the reaction CH2CHCCHCHCHC* + O* → CHCHCCHCHCHC* + OH* on Rh(111) | rev-vdW-DF2 | C-H bond length in the transition state (breaking bond): 1.42 Å | hydrogen-oxygen distance in the activated complex (bond being formed): 1.42 Å | imaginary frequency of the transition state (magnitude, rigid slab): 1533 cm^-1 | net Bader charge of the adsorbate at the transition state: -1.27 e | ZPVE correction to the forward barrier height: -0.18 eV
wurtzite GaN with Er on 16.7% of the cation sites, stress-free, one quasi-random Ga40Er8N48 cell | r2SCAN+rVV10 (remark: the same calculation in HSE06 missed its lab check; 4f levels left out) | calculated bandgap (counting any defect levels): 2.36 eV
the reaction CNH2* → NH2* + C* on Si-terminated IrSi(011) (axes b < a < c) | harmonic transition-state theory on rev-vdW-DF2 (remark: this method missed its lab check on barriers) | log₁₀ of the forward rate constant kf (s⁻¹) at 200 °C: -0.6 | log₁₀ of the forward rate constant kf (s⁻¹) at 300 °C: 1.8 | log₁₀ of the forward rate constant kf (s⁻¹) at 400 °C: 3.4 | log10 of the reverse rate constant in s⁻¹ at 300 °C, per site at unit coverages: 5.3
MgO (Fm-3m), B on Mg's site, charge 0, spin 1/2, about C3v symmetry, nucleus: Mg with 6 O at 2.03 to 2.12 Å and 1 B at 2.53 Å, 2.53 Å from the atom with the most spin, mean of 3 alike | HSE (remark: the isotropic part lacks core polarization) | isotropic part of the ²⁵Mg hyperfine tensor: -3.63 MHz | ²⁵Mg axial hyperfine parameter b (A∥ = a + 2b): -0.15 MHz
Ge–Si bond cleavage in GeH(SiH3)2-SiH3 (a cluster model of SiGe) by F⁻ in aqueous solution, 3 further explicit waters, etchant at 1 mol/L, an alternative to the lowest path found, direct path with no adduct | ωB97M-V/SMD//B3LYP-D4 (remark: this method missed its lab check; rough, as a constrained structure stands in for a saddle; ωB97M-V's barriers for Ge and SiGe are far above those from measured etch rates) | overall free-energy barrier ΔG‡ (25 °C, largest climb from the reactants or any earlier minimum): 182.1 kJ/mol
tetragonal TlPt5As (P4/mmm), r2SCAN structure | r²SCAN | ballistic conductance per unit area across the (001) plane: 0.221 ×10¹⁵ S/m² | ballistic conductance per unit area across the (100) plane: 0.175 ×10¹⁵ S/m² | ballistic conductance per unit area across the (110) plane: 0.187 ×10¹⁵ S/m² | ballistic conductance per unit area across the (101) plane: 0.198 ×10¹⁵ S/m² | ballistic conductance per unit area across the (111) plane: 0.197 ×10¹⁵ S/m²
amorphous InGaZnO4, O atom (bonded to 2 In and 1 Ga; to 2 In, 1 Ga and 1 Zn without the defect; 3.15 Å from the defect) at an O vacancy (charge 0; the missing O was bonded to 2 Ga and 1 Zn; nearest metals Ga at 1.4 Å, Ga at 1.5 Å, Zn at 2.8 Å, In at 2.9 Å and In at 3.4 Å) | LAK on r2SCAN geometries (remark: such values missed their lab check; a learned potential made the glass; includes a lasting rearrangement of the glass) | ¹⁷O quadrupolar coupling constant C_Q: 4.85 MHz
amorphous In-Ga-Zn oxide (In:Ga:Zn = 3:1:1), O atom (neighbours In at 2.01 Å (which has 5 O), In at 2.04 Å (3 O), In at 2.11 Å (6 O); 2.74 Å from the defect) at an O vacancy holding one H (charge 0; as H on metal; the missing O was bonded to 4 In; nearest metals In at 2.1 Å, In at 2.1 Å, In at 2.6 Å, In at 2.6 Å and In at 2.9 Å) | LAK on r2SCAN geometries (remark: not checked against measurements; a learned potential made the glass; it may ionize in a larger cell; this form is never the stable one in HSE06) | A_iso(¹⁷O): -28.3 MHz | ¹⁷O hyperfine coupling Axx (smallest-magnitude principal value): -15.9 MHz | intermediate-magnitude principal component of the oxygen-17 hyperfine interaction: -16.1 MHz | principal value of A(¹⁷O) with the largest magnitude: -52.9 MHz
O at the (20-21)[1-210] symmetric tilt grain boundary in hcp Ru, one solute atom per 0.72 nm² | GGA-PBEsol (remark: the same calculation in r2SCAN missed its lab check) | segregation energy at the most stable site, relative to an interstitial site in bulk Ru (negative = favorable segregation): -1.30 eV
a shorted capacitor of polar (Pca21) Hf0.5Zr0.5O2 (001) between Mo(110) electrodes, 8 cation planes thick, ordered alloy, bcc Mo strained to fit the film, abrupt single-domain model, polarization counted from cubic fluorite, with 1/2 O removed and 1/2 F added for each outermost cation at its top interface, polarized away from the top interface | TASK on r2SCAN+rVV10 geometries (remark: not checked against measurements) | Δ(E_CBM − EF) at the top interface relative to the stoichiometric termination: -0.09 eV
monoclinic ZrO2 (P21/c), Te on O's site, charge 0, on the O site with 3 Zr at 2.05 to 2.16 Å, atom: O with 4 Zr at 2.05 to 2.28 Å, 4.4 Å from the defect | PBEsol ΔSCF on r2SCAN geometries (remark: such values missed their lab check) | ΔEB(O 1s) relative to the same site in the perfect lattice: 0.36 eV | O 1s core-level shift with respect to the site-averaged pristine bulk value: 0.58 eV
sinoite (Si2N2O), vacant nitrogen site, charge -2, spin 1/2, about C1 symmetry, nucleus: O with 2 Si at 1.61 to 1.68 Å, 3.44 Å from the atom with the most spin | r2SCAN on HSE06 geometries (remark: in a test radical the isotropic part was over 25% off the all-electron value) | ¹⁷O A_iso: -9.62 MHz | b(¹⁷O) in A∥ = a + 2b: -3.02 MHz
Ir adatom on Cu(111) | r2SCAN+rVV10 | closest Cu separation at the energetically most favourable adsorption site: 2.33 Å | vertical distance above the outermost atom of the clean surface, at the minimum-energy site: 1.74 Å | Bader charge q in the most favorable site: -0.43 e | unsigned Hirshfeld spin moment of the adatom in its ground-state adsorption site: 0.95 μB
net deposition reaction MoF6 (g) + 7⁄6 Si3H8 (g) -> MoSi2 (s) + 3⁄2 SiF4 (g) + 14⁄3 H2 (g) | ωB97M-V with measured sublimation enthalpies and rev-vdW-DF2's formation energy of the solid (remark: this method missed its lab check) | heat of reaction at 298 K (ΔH): -10.76 eV
Co(0001) (clean surface), reaction Ru(EtCp)2 → C14H17Ru* + H* (by C-H scission; Ru(EtCp)2 = bis(ethylcyclopentadienyl)ruthenium) at a full inhibitor layer of butanal (bound by butanal → C4H7O* + ½ H2; 6.1 per nm²), less one molecule per cell,, 1.47 nm² cell, gas at 10 Pa | transition-state theory on rev-vdW-DF2//r2SCAN+rVV10 (remark: not checked against measurements; the reference layer relaxed to a lower form; with estimated vibrations) | activation energy of the reaction from the adsorbed state, from the local Arrhenius slope at 250 °C: 1.46 eV | decadic logarithm of the rate coefficient in s⁻¹ for reaction out of the adsorbed state at 250 °C: -0.9 | lg(k_rev/s⁻¹), T = 250 °C: 9.8 | log10 of the fraction of impinging molecules that react at 250 °C: -16.3
interstitial C atom at the 3C-SiC(111)/tetragonal WSi2(110) coincidence interface with Si termination on the SiC side, one solute atom per 0.71 nm², matched at 4:9 surface cells, rotated by 0.2°, SiC strained by -1.7% and -2.5% | r²SCAN (remark: not checked against measurements; an idealized interface, with no sites tried inside the SiC; includes a transfer of charge that parted faces wouldn't have) | interstitial-solute segregation energy to the SiC fracture surface from bulk WSi2 (negative for favorable segregation): -4.55 eV
Ti5Si3 (P63/mcm), (10-10) top surface, current in that plane and perpendicular to [0001], single crystal with fully diffuse surfaces | r2SCAN + a Boltzmann size-effect model (remark: not checked against measurements; its bulk resistivity comes from a calculation that missed its lab check) | square-wire resistivity at 295 K and 5 nm linewidth: 111 micro-ohm cm | square-wire resistivity at 295 K and 10 nm linewidth: 84.9 micro-ohm cm | square-wire resistivity at 295 K and 20 nm linewidth: 72.2 micro-ohm cm
chlorine substituting for oxygen in amorphous indium gallium zinc oxide (In:Ga:Zn = 1:4:1), at an O site originally bonded to Ga at 1.83 Å, Ga at 1.92 Å, Ga at 2.15 Å | HSE06 (relaxed in HSE06) (remark: a learned potential made the glass; not checked against measurements; one site in one model; includes a lasting rearrangement of the glass) | (+1/-1) thermodynamic transition level below the conduction band edge: -0.51 eV
rutile TiO2 (P4_2/mnm), substitutional gallium impurity at the titanium site, charge 0, spin 1/2, about C1 symmetry, nucleus: Ti with 6 O at 1.81 to 2.14 Å, 2.14 Å from the atom with the most spin | DD-PBE0 on HSE06 geometries | isotropic HFCC of titanium-47: 2.55 MHz | ⁴⁷Ti anisotropic hyperfine coupling b (A∥ = a + 2b): -0.17 MHz | quadrupole coupling constant eQV_zz/h for titanium-47: -20.4 MHz | Voronoi atomic spin population ρ: -0.017 electrons
zincblende BN, substitutional titanium impurity at the boron site, in the growth that favours it most, with chemical potentials relative to the elements of -1.97 eV for Ti and -0.7 eV for B | r2SCAN with HSE06 band edges (remark: not converged with the cell's size; not checked against measurements) | formation energy at the VBM for charge state +1: 3.89 eV | formation energy at the VBM for charge state 0: 7.53 eV | formation energy at the VBM for charge state -1: 13.09 eV | defect formation energy E^f for a mid-gap Fermi level: 6.78 eV
monoclinic HfO2 (P2_1/c), substitutional boron impurity at the hafnium site, charge 0, spin 1/2, about C1 symmetry, nucleus: B with 3 O at 1.37 to 1.40 Å and 1 Hf at 2.54 Å, part of the defect, 3.39 Å from the atom with the most spin | HSE (remark: in a test radical the isotropic part was over 25% off the all-electron value) | smallest-magnitude principal value of the ¹¹B hyperfine tensor: -0.51 MHz | principal ¹¹B hyperfine coupling constant with the second-largest absolute value: -0.61 MHz | principal ¹¹B hyperfine coupling constant with the largest absolute value: 1.03 MHz | core polarisation term of the ¹¹B isotropic HFCC: 0.03 MHz
otherwise H-saturated Si(110), reaction SiH2(g) → SiH2* (addition to dangling bonds; the Si atom bridges the two sites) at two bonded surface atoms (bare Ge and bare Ge), 1.25 nm² cell | RPBE//r2SCAN+rVV10 (remark: not checked against measurements; a structure isn't fully relaxed) | E(product) − E(separated reactants): -2.12 eV
one I atom filling a monovacancy 4.5 Å beneath the Pd(111) surface | r2SCAN+rVV10 on rescaled rev-vdW-DF2 geometries (remark: the same calculation in rev-vdW-DF2 missed its lab check on pure metals) | I-for-Pd substitutional energy with μ(I) = E(HI, gas) − ½E(H2, gas) and μ(Pd) = E(solid Pd) per atom: 0.40 eV
pair of neutral Ar and Pb atoms in vacuum, lowest electronic state found, classical scattering by the repulsive part of the potential, by centre-of-mass energy | scalar-relativistic MP2 (remark: not checked against measurements) | σm at 100 eV: 4.93 Å² | σm at 300 eV: 2.95 Å² | σm at 1000 eV: 1.57 Å² | σm at 3000 eV: 0.803 Å²